Formula; Space group; System; Functional; Work function [eV]
Al2 Mg1 Pt4 Y1; -; film with its surfaces parallel to the (112̄0) planes, thickness: approx. 9 Å, indexing: ordered cell, substitution: Cd for outermost Mg; GGA-PBEsol; 4.50
cubic ordered LaIn₀.₅Ga₀.₅; Fm3̄m; (110) surface plane, 16.2 Å thick film; rev-vdW-DF2; 3.20
Hf3WC4; C2/m; (010) surface, 6.4 Å film; HSE; 3.66
monoclinic Ge1 Pd1 Y2; P2₁/m; (100) surface plane, 10.8 Å thick film; GGA-PBEsol; 3.08
Ni3AgSn2Sb; Cm; (010) surface, 4.1 Å film; GGA-PBEsol; 4.48
monoclinic Fe3 Si4; C2/m; (010) surface plane, 5.4 Å thick film; r2SCAN+rVV10; 4.64
monoclinic Au2 Cu1 Te4; C2/m; (001) surface plane, 12.1 Å thick film; HSE; 4.77
orthorhombic Hf1 Sb1 Ti2; Cmcm; (001) surface plane, 7.8 Å thick film; r2SCAN+SOC; 4.00
Au8 Pd2 Y1; -; film with its surfaces parallel to the (100) planes, ~7 Å thick, indexed on the ordered crystal's axes; HSE; 4.75
NbZnGa; P4/nmm; (100) surface, 5.5 Å film; r2SCAN+SOC; 4.51
Au4AgSn; -; (010) film, about 13 Å thick (on the ordered crystal's own axes), with In for the outermost Au; TASK; 3.59
orthorhombic In2 Pd1; Fddd; (010) surface plane, 9.8 Å thick film; HSE; 4.08